Calculated properties

TaV4W (space group F-43m); DFT-LDA; DOS within ~0.2 eV of E$_{F}$: 0.411 states/eV per atom
TlGa4AlP6 (space group P3m1); GGA-PBEsol; bulk modulus: 79 GPa
Cu$_{2}$CrO$_{2}$ (space group P-3m1); r2SCAN+rVV10 (remark: not the ground state); mean atomic volume: 11.0 A^3/atom
PdNiAs (space group P-62m); TM; ΔH$_{f}$: -0.38 eV atom⁻¹